formula & space group & system & theory & remark & result \\
\hline
antiperovskite Sc3InN & Pm-3m & +1.5% uniaxial strain along [001] & mBEEF & - & density of states within about 0.2 eV of the Fermi energy 0.503 states/eV per atom; E(ε) − E(0) 2.140 meV/atom; tension-positive uniaxial stress 2.943 GPa \\
InAl4N2P3 & I-4m2 & on the lattice of GaAl4N2P3 & PBEsol & - & density of states within about 0.2 eV of the Fermi energy 0.104 states/eV per atom \\
anticotunnite magnesium germanide & - & (001) in-plane biaxial strain of +1.6% & WC & - & density of states within about 0.4 eV of the Fermi energy 0.210 states/eV per atom \\
indium monoxide & P4_12_12 & - & PBEsol & - & elastic constant C13 54.59 GPa; elastic constant C33 128.6 GPa; elastic constant C44 21.04 GPa; Poisson's ratio from the Hill-averaged bulk and shear moduli 0.367 \\
AgWP2S6 & P2/c & - & LDA & - & density of states within about 0.4 eV of the Fermi energy 0.160 states/eV per atom \\
TiCuB & P-3m1 & (0001) in-plane biaxial strain of +3% & LDA & doubtful: the average over energy may be far from the value at the Fermi level itself, and can even change the other way & density of states within about 0.2 eV of the Fermi energy 0.441 states/eV per atom \\
C10H9IN2O & P-1 & - & r2SCAN+D4 & doubtful: it includes the strain energy of another functional's geometry & heat of formation -0.12 eV per atom \\
SbInPAs & R3m & under 1 GPa pressure & rev-vdW-DF2 & - & density of states within about 0.2 eV of the Fermi energy 0.209 states/eV per atom; avg. Fermi velocity vF 4.903 10⁵ m/s \\